First-principles data

Calculations on ErPtSb (space group F-43m, no. 216) (at T = 300 K) with r2SCAN meta-GGA yield a frequency below which heat is carried in 100 nm grains (50%) of 71 cm-1 and a frequency below which heat is carried in 100 nm grains (90%) of 134 cm-1.
Calculations on NaBaZrF7 (space group Pnma, no. 62) (at T = 300 K) with r2SCAN meta-GGA yield a frequency below which heat is carried in 100 nm grains (50%) of 52 cm-1 and a frequency below which heat is carried in 100 nm grains (90%) of 399 cm-1.
With r2SCAN meta-GGA, we obtain for Rh2O3(III)-type In2O3 (at T = 600 K) a frequency below which heat is carried in 100 nm grains (50%) of 72 cm-1 and a frequency below which heat is carried in 100 nm grains (90%) of 181 cm-1.
Calculations on Ca2AgRuO6 (space group R3, no. 146) (at T = 300 K) with r2SCAN meta-GGA yield a frequency below which heat is carried in 100 nm grains (50%) of 70 cm-1 and a frequency below which heat is carried in 100 nm grains (90%) of 170 cm-1.
With r2SCAN meta-GGA, we obtain for Lu4Zr3O12 (space group P-1) (at 300 K) a frequency below which heat is carried in 100 nm grains (50%) of 68 cm-1 and a frequency below which heat is carried in 100 nm grains (90%) of 243 cm-1.
With r2SCAN+U, we obtain for MnGaNbO6 (space group P42nm) (at 300 K) a frequency below which heat is carried in 100 nm grains (50%) of 114 cm-1 and a frequency below which heat is carried in 100 nm grains (90%) of 275 cm-1.
Calculations on Ca2MgN2 (space group P21/c, no. 14) (at T = 600 K) with r2SCAN meta-GGA yield a frequency below which heat is carried in 100 nm grains (50%) of 76 cm-1 and a frequency below which heat is carried in 100 nm grains (90%) of 220 cm-1.
With r2SCAN+U, we obtain for Ca2MnInO5 (space group P21, no. 4) (at T = 300 K) a frequency below which heat is carried in 100 nm grains (50%) of 90 cm-1 and a frequency below which heat is carried in 100 nm grains (90%) of 315 cm-1.
Calculations on V4Co5Sb5 (space group I-4, no. 82) (at T = 300 K) with r2SCAN meta-GGA yield a frequency below which heat is carried in 100 nm grains (50%) of 73 cm-1 and a frequency below which heat is carried in 100 nm grains (90%) of 155 cm-1.
Calculations on La2SiO4Te (space group Pbcm) (at 600 K) with r2SCAN meta-GGA yield a frequency below which heat is carried in 100 nm grains (50%) of 63 cm-1 and a frequency below which heat is carried in 100 nm grains (90%) of 282 cm-1.
Calculations on MgTa2O6 (space group Pbcn, no. 60) (at T = 300 K) with r2SCAN meta-GGA yield a frequency below which heat is carried in 100 nm grains (50%) of 76 cm-1 and a frequency below which heat is carried in 100 nm grains (90%) of 272 cm-1.
With r2SCAN+rVV10, we obtain for BaYAgTe2Se (space group Cmcm) (at 600 K) a frequency below which heat is carried in 100 nm grains (50%) of 37 cm-1 and a frequency below which heat is carried in 100 nm grains (90%) of 95 cm-1.
With r2SCAN meta-GGA, we obtain for HfSnO4 (space group I41md, no. 109) (at T = 600 K) a frequency below which heat is carried in 100 nm grains (50%) of 105 cm-1 and a frequency below which heat is carried in 100 nm grains (90%) of 266 cm-1.
With r2SCAN+rVV10, we obtain for TlYSe2 (space group R-3m, no. 166) (at T = 300 K) a frequency below which heat is carried in 100 nm grains (50%) of 69 cm-1 and a frequency below which heat is carried in 100 nm grains (90%) of 176 cm-1.
With r2SCAN+U, we obtain for VMoO5 (space group Cm, no. 8) (at T = 300 K) a frequency below which heat is carried in 100 nm grains (50%) of 92 cm-1 and a frequency below which heat is carried in 100 nm grains (90%) of 323 cm-1.
Calculations on Ca2BiCrO6 (space group P21/m, no. 11) (at T = 300 K) with r2SCAN+U yield a frequency below which heat is carried in 100 nm grains (50%) of 72 cm-1 and a frequency below which heat is carried in 100 nm grains (90%) of 278 cm-1.